Simulation summary

At the PBEsol level, a 2D sheet of MoReS4 (+1.5% biaxial strain in its plane) shows a density of electronic states g(E) within roughly 0.2 eV on either side of the Fermi level of 0.543 states/eV per atom, an E_strain of 4.601 meV/atom and a mean in-plane 2D stress (positive = tensile) of 1.493 N/m.